DFT results

Crystal; Symmetry; Theory; avg. Bader vol. (Sr) [Å3]; avg. Bader vol. (Cu) [Å3]; avg. Bader vol. (Sb) [Å3]
SrCu6Sb2; No. 123; DFT-r2SCAN; 20.2; 13.5; 31.3